Computed values

We ran r2SCAN+rVV10 on La2CoNi (R3m) and found that its mean atoms-in-molecules (AIM) charge on La is 0.87 e, its mean atoms-in-molecules (AIM) charge on Co is -0.83 e and its mean atoms-in-molecules (AIM) charge on Ni is -0.90 e.

When CaNi4Ge6 (I-42m) is calculated with r2SCAN meta-GGA, the lightness (L*) is 79, the colour parameter a* is -1, the CIE b* is -1 and the C* is 1.

When KCO (I4/mmm) is calculated with HSE06 hybrid DFT, the calculated direct band gap is 3.63 eV and the calculated band gap in the presence of spin-orbit coupling is 3.61 eV.

We ran r2SCAN+U on CeCoPa2O8 (P2/m) and found that its hole mass along the b-axis is 3.0 m_0 and its hole effective mass at 2° from the c axis is 14 m_0.